Computed values

With r2SCAN, we obtain for monoclinic Au8 Pb2 Sb1 in C2/m, monoclinic an average of the 10 shortest interatomic distances from the Pb site of 3.082 Å.

With PBEsol, we obtain for monoclinic Cd2 Pb3 V1 Zn1 in C2/m, monoclinic (remark: not the ground state) an average of the 10 shortest interatomic distances from the Pb site of 3.122 Å.

Calculations on K2PbCd2Te4 in C2/m with HSE06 yield an average of the 10 shortest interatomic distances from the Pb site of 3.506 Å.